Calculated properties

rhombohedral BiVCl6 (#148) (under uniaxial strain of -1% in the [0001] direction) was studied in r²SCAN, where its largest spin moment on one atom equals 1.860 μB, its energy relative to the unstrained cell equals 0.397 meV/atom and its uniaxial stress, positive in tension equals -0.434 GPa.
Zr3Fe2Au (P4/mmm) was studied in PBEsol, where its lattice constant a equals 3.093 Å, its lattice constant c equals 10.41 Å, its density equals 9.711 g/cm³ and its mean distance to the nearest neighbour equals 2.748 Å.
Within EAM (force field), FePd2Ni (P2/m) is found to have a volume of 13.2 Å³ per atom.
Cd2SbCl (R3m) (on the lattice of Cd2AsCl) was studied in PBEsol, where its density of states within about 0.2 eV of the Fermi level equals 0.202 states/eV per atom and its mean Fermi velocity equals 5.108 10⁵ m/s.
hexagonal Y3Au2Cd3 (#189) was studied in RPA@r2SCAN, where its energy of formation equals -0.61 eV per atom.
Within vdW-DF3-opt2, alpha-molybdenum ditelluride ((11-20) biaxial strain, ε = +1.5%) (remark: doubtful) is found to have a mean electron mass of 0.54 electron masses.
Within BLYP, monoclinic HfZrTi2O8 (#8) ((001) biaxial strain, ε = -2.4%) is found to have a theoretical band gap of 2.80 eV.
Within WC, orthorhombic Pb4SnSe2Te3 (#44) ((010) biaxial strain, ε = +3%) is found to have a hole mass (harmonic mean over directions) of 0.159 m_e.
tetragonal LuCuSb2 (#129) was studied in SG4, where its energy of formation equals -0.58 eV per atom.
Within r²SCAN, cubic Ba2ZnSeO6 (#225) (under uniaxial strain of -1.2% in the [001] direction) is found to have a volume of 12.7 Å³ per atom.
Within PET-OMat-S (machine-learned potential), trigonal Al3NP2 (#156) (using the Ga3NP2 cell parameters) is found to have a shear modulus (Hill average) of 42.58 GPa, a Young's modulus (Hill average) of 109.2 GPa, an elastic constant C11 of 130.7 GPa, an elastic constant C12 of 58.33 GPa, an elastic constant C13 of 46.46 GPa and an elastic constant C33 of 196.7 GPa.
Within revTPSS, cubic Fe6Ga2N (#225) is found to have a net moment of 1.28 μB per atom.
SbAlPAs (Pmm2) was studied in r²SCAN, where its energy of formation equals -0.05 eV per atom.
Within HSE06, tetragonal K3Mg2F7 (#139) ((001) biaxial strain, ε = -1%) is found to have a theoretical band gap of 9.14 eV.
orthorhombic Cd3STe2 (#44) ((001) biaxial strain, ε = -3%) was studied in SOGGA, where its mean electron mass equals 0.07 electron masses.
tetragonal Mn2AlZn (#123) was studied in LAK, where its net moment equals 1.88 μB per atom.